Formula & Symmetry & Theory & Result \\
\hline
Cs$_2$RbOCl & Cmcm, #63 & r2SCAN+rVV10 & volume 32.5 Å³ per atom \\
C$_6$H$_{14}$CuN$_2$O$_6$ & P2$_1$, #4 & r2SCAN+rVV10 & energy above hull 139 meV/atom; cohesive energy 4.37 eV/atom; density 1.93 g/cm³ \\
V$_3$B$_3$C & Cmcm, #63 & r2SCAN & interband ε2 (3 eV) 14; interband ε2 (5 eV) 11 \\
NaBaNdSi$_3$O$_9$ & P2$_1$2$_1$2$_1$, #19 & r2SCAN shifted to the HSE06 gap & refractive index at long wavelengths 1.67; electronic permittivity 2.80; refractive index at 589 nm 1.69; birefringence at long wavelengths 0.012; birefringence at 589 nm 0.012; Abbe number 64 \\
Cs$_2$PuI$_4$Br$_2$ & C2/m, #12 & r2SCAN+rVV10 & nearest neighbours (Pu–Br) 2.73 Å; nearest neighbours (Pu–I) 3.00 Å; nearest neighbours (Cs–Br) 3.70 Å \\
SrMgSn(PO$_4$)$_2$ & P$\bar{1}$, #2 & r2SCAN & elastic constant (C11) 79.0 GPa; elastic constant (C12) 31.0 GPa; elastic constant (C13) 20.2 GPa; elastic constant (C22) 74.7 GPa; elastic constant (C23) 24.8 GPa; elastic constant (C33) 71.8 GPa \\
La$_4$GeAs$_2$ & I$\bar{4}$2d, #122 & r2SCAN+rVV10 & volume 28.1 Å³ per atom \\
CaRuF$_6$ & C2/m, #12 & r2SCAN+rVV10 & electron density of states mass 28 m_e; effective density of conduction states at 300 K 3.7e+21 per cm³; distance to the next conduction band of its spin 0.03 eV; hole mass 18 m_e; hole mass within layers 13 m_e; hole density of states mass 21 m_e \\
Ni$_9$Ga$_2$Al & P4/mmm, #123 & r2SCAN & mean Bader charge (Ni) -0.33 e; mean Bader charge (Ga) 0.46 e; mean Bader charge (Al) 2.05 e \\
Mg$_2$InBi$_2$ & P4/mbm, #127 & r2SCAN+rVV10 & resistivity times mean free path along worst axis 33.0 ×10⁻¹⁶ Ω m² \\
CaBi2S2F4 & I4/mmm & r2SCAN & mean Bader basin volume (Ca) 11.4 Å³; mean Bader basin volume (Bi) 18.2 Å³; mean Bader basin volume (S) 23.3 Å³; mean Bader basin volume (F) 13.4 Å³ \\
VPt$_5$P & P4/mmm, #123 & r2SCAN & interband ε2 (3 eV) 22; interband ε2 (5 eV) 9.2 \\
MoNi$_3$Pd$_3$ & P6$_3$/m, #176 & r2SCAN & resistivity times mean free path along worst axis 25.4 ×10⁻¹⁶ Ω m² \\
TiPd5Cu2 & I4/mmm & r2SCAN & mean Bader basin volume (Ti) 9.5 Å³; mean Bader basin volume (Pd) 16.1 Å³; mean Bader basin volume (Cu) 11.2 Å³ \\
Ba$_5$Cr$_5$O$_{14}$ & C2/m, #12 & r2SCAN+U shifted to the HSE06 gap & refractive index at long wavelengths 2.08; electronic permittivity 4.34; refractive index at 589 nm 2.33; birefringence at long wavelengths 0.181; birefringence at 589 nm 0.644; onset of direct absorption at 1 per μm 2.00 eV \\
C$_{20}$H$_{14}$ClNO$_3$ & P$\bar{1}$, #2 & r2SCAN+rVV10 & energy above hull 223 meV/atom; cohesive energy 5.33 eV/atom; density 1.52 g/cm³ \\